Heusler MnCo2Ti by r2SCAN (remark: doubtful) -> magnetic moment 1.25 μB per atom
ordered Ca0.25Ba0.75 [Fm-3m, cubic] by LDA -> DOS near EF (about ±0.2 eV) 1.550 states/eV per atom, mean carrier speed at the Fermi energy 2.069 10⁵ m/s